DFT results

HSE06 run on Ti4MoIr3 (space group I4/mmm) (remark: doubtful: it includes the strain energy of another functional's geometry) finished: formation energy per atom = -0.94 eV per atom
HSE06 run on GaMnGe (space group I4/mmm) (remark: doubtful: it includes the strain energy of another functional's geometry) finished: formation energy per atom = -0.02 eV per atom
PET-MAD-S 1.6 (machine-learned potential) run on TiV2Sn (space group P42/mmc) finished: formation energy per atom = -0.16 eV per atom
GGA-PBEsol run on ZnCd5Se6 (space group P31m) finished: formation energy per atom = -0.57 eV per atom
GGA-PBEsol run on Zn2SnMgO4 (space group Cm) finished: formation energy per atom = -1.59 eV per atom
r²SCAN+SOC run on TaWVC3 (space group P3m1) finished: formation energy per atom = -0.35 eV per atom
OFR2 run on Au2Ag2AsP3O8 (space group Pm) (remark: doubtful: it includes the strain energy of another functional's geometry) finished: formation energy per atom = -0.96 eV per atom
r²SCAN run on CuAgBa2 (space group P2_1/m) finished: formation energy per atom = -0.11 eV per atom
PET-OMat-S (machine-learned potential) run on Pd2PtNi7Ru2 (space group I4mm) finished: formation energy per atom = 0.05 eV per atom
LDA run on YRh2GaSi (space group P4/nmm) (remark: doubtful: it includes the strain energy of another functional's geometry) finished: formation energy per atom = -1.01 eV per atom
HSE06 run on Ir4Ru5 (space group I4/mmm) (remark: doubtful: it includes the strain energy of another functional's geometry) finished: formation energy per atom = 0.00 eV per atom
GGA-PBEsol run on BaSrAg8Zn2 (space group P-6m2) finished: formation energy per atom = -0.18 eV per atom